DFT results

| Formula | Symmetry | System | Method | Remark | Result |
|---|---|---|---|---|---|
| TaNbGa | I4mm, no. 107 | - | OFR2 | - | reflectance at 589 nm 52.10 %; real refractive index (589 nm) 3.553; extinction coefficient k at 589 nm 2.990; real refractive index (193 nm) 1.791; extinction coefficient k at 193 nm 2.949 |
| Nb5V5Pd2 | Pmmm, no. 47 | 1/1 SL | r2SCAN meta-GGA | - | reflectance at 589 nm 63.53 %; real refractive index (193 nm) 0.936; extinction coefficient k at 193 nm 2.610 |
| epsilon-Fe3C | - | - | r2SCAN-L | - | reflectance at 589 nm 55.45 %; real refractive index (589 nm) 3.022; extinction coefficient k at 589 nm 3.310; real refractive index (193 nm) 1.511; extinction coefficient k at 193 nm 2.296 |
| RuIrNi4Al2C | P4mm, no. 99 | 1/1 SL | r2SCAN meta-GGA | - | reflectance at 589 nm 57.16 %; real refractive index (589 nm) 2.631; extinction coefficient k at 589 nm 3.373; real refractive index (193 nm) 2.144; extinction coefficient k at 193 nm 1.793 |
| CdHgSn2Se2 | Pmma, no. 51 | 2/2 SL | r2SCAN-L | - | reflectance at 589 nm 53.19 %; extinction coefficient k at 589 nm 3.016; real refractive index (193 nm) 0.830; extinction coefficient k at 193 nm 1.528 |
| LiSePS | Pm, no. 6 | - | DFT-LDA | doubtful | reflectance at 589 nm 47.69 %; extinction coefficient k at 589 nm 2.579 |
| AgSb | Pmma, no. 51 | - | DFT (PBEsol) | doubtful | reflectance at 589 nm 77.98 %; real refractive index (589 nm) 1.838; extinction coefficient k at 589 nm 5.034 |
| Ti6GeSb | Amm2, no. 38 | 1/1 SL | DFT (PBEsol) | - | reflectance at 589 nm 55.61 %; real refractive index (589 nm) 3.135; extinction coefficient k at 589 nm 3.339; real refractive index (193 nm) 1.516; extinction coefficient k at 193 nm 2.460 |
| ZrPdPtSi2 | I-4m2 | - | TPSS | - | reflectance at 589 nm 51.38 %; real refractive index (589 nm) 2.940; extinction coefficient k at 589 nm 2.944; real refractive index (193 nm) 1.820; extinction coefficient k at 193 nm 2.109 |
| TaNbZn4Tl2 | P4/mmm, no. 123 | 1/1 SL | r2SCAN meta-GGA | doubtful: the k-mesh, or the interpolation on it, may be too coarse | reflectance at 589 nm 48.54 %; extinction coefficient k at 589 nm 2.356 |
| Hf4GaSn | P4/mcc, no. 124 | 1/1 SL | DFT (PBEsol) | - | reflectance at 589 nm 42.30 %; real refractive index (589 nm) 3.446; extinction coefficient k at 193 nm 2.679 |
| Sr2InSi | Amm2, no. 38 | - | DFT (PBEsol) | - | reflectance at 589 nm 45.94 %; real refractive index (589 nm) 3.061; extinction coefficient k at 589 nm 2.482; real refractive index (193 nm) 1.016; extinction coefficient k at 193 nm 1.753 |
| MnPtSe2S2 | P21/m, no. 11 | 2/2 SL | r2SCAN+rVV10 | - | reflectance at 589 nm 43.60 %; real refractive index (589 nm) 3.633; extinction coefficient k at 589 nm 2.074; real refractive index (193 nm) 1.676; extinction coefficient k at 193 nm 1.188 |
| NiSnN2 | I-42d, no. 122 | - | r2SCAN meta-GGA | doubtful: a missing or small moment may come from starting with too little spin, or none | reflectance at 589 nm 42.66 %; real refractive index (589 nm) 1.715; extinction coefficient k at 589 nm 2.143; real refractive index (193 nm) 1.510; extinction coefficient k at 193 nm 1.513 |
| LaRuIrAsSi | P4mm, no. 99 | 1/1 SL | WC | - | reflectance at 589 nm 46.44 %; real refractive index (589 nm) 3.459; extinction coefficient k at 589 nm 2.439; real refractive index (193 nm) 2.056; extinction coefficient k at 193 nm 2.148 |
| TaPt2Ni | I4/mmm, no. 139 | - | BEEF-vdW | - | reflectance at 589 nm 56.95 %; real refractive index (589 nm) 5.101; extinction coefficient k at 589 nm 3.189; real refractive index (193 nm) 1.413; extinction coefficient k at 193 nm 2.087 |
| BaCaAg4 | Pmmm, no. 47 | 1/1 SL | DFT (PBEsol) | - | reflectance at 589 nm 64.39 %; real refractive index (589 nm) 1.512; extinction coefficient k at 589 nm 3.267; real refractive index (193 nm) 0.939; extinction coefficient k at 193 nm 1.333 |
| Mo2RhCo | Pmmn, no. 59 | - | r2SCAN meta-GGA | - | reflectance at 589 nm 63.13 %; real refractive index (589 nm) 4.684; extinction coefficient k at 589 nm 4.302; real refractive index (193 nm) 1.016; extinction coefficient k at 193 nm 2.764 |
| NaNbO3 | P4mm, no. 99 | - | DFT (PBEsol) | - | reflectance at 589 nm 19.76 %; real refractive index (589 nm) 2.600; extinction coefficient k at 589 nm 0.000; real refractive index (193 nm) 1.092; extinction coefficient k at 193 nm 0.940 |
| Mn2CoIn | F-43m, no. 216 | - | DFT (PBEsol) | not the ground state | reflectance at 589 nm 56.51 %; real refractive index (589 nm) 2.651; real refractive index (193 nm) 1.639; extinction coefficient k at 193 nm 1.763 |
| Hf2Ga | I4/mcm, no. 140 | - | MS-B86bl | - | reflectance at 589 nm 42.61 %; real refractive index (589 nm) 3.014; extinction coefficient k at 589 nm 2.213; real refractive index (193 nm) 2.378; extinction coefficient k at 193 nm 2.703 |
| PtAg3 | Pm-3m, no. 221 | - | DFT (PBEsol) | - | reflectance at 589 nm 60.36 %; real refractive index (589 nm) 1.954; extinction coefficient k at 589 nm 3.316; extinction coefficient k at 193 nm 1.351 |
| ScTiGe | P4/nmm | - | rSCAN | - | reflectance at 589 nm 50.89 %; real refractive index (589 nm) 3.767; extinction coefficient k at 589 nm 2.821; real refractive index (193 nm) 1.793; extinction coefficient k at 193 nm 2.374 |
| TaTiW2 | Pmmm, no. 47 | 3/3 SL | DFT (PBEsol) | - | reflectance at 589 nm 50.55 %; real refractive index (589 nm) 3.004; extinction coefficient k at 589 nm 2.875; real refractive index (193 nm) 1.090; extinction coefficient k at 193 nm 3.054 |